First-principles data

NiZnSn2 (No. 164) was studied in PBEsol, where its lattice constant a equals 4.164 Å, its lattice constant c equals 4.978 Å, its density equals 8.031 g/cm³, its mean distance to the nearest neighbour equals 2.554 Å, its shortest distance from Ni to its first shell of neighbours equals 2.489 Å and its longest distance from Ni to its first shell of neighbours equals 2.620 Å.

Zr3AlN (No. 63) was studied in PBE, where its volume equals 17.6 Å³ per atom.

Within PBE+D3(BJ), AlB3N4 (No. 44) (remark: doubtful) is found to have a hole mass (harmonic mean over directions) of 1.119 m_e.

WNbS4 (No. 187) (at 1.5 GPa) was studied in LDA, where its density of states within about 0.2 eV of the Fermi level equals 0.427 states/eV per atom.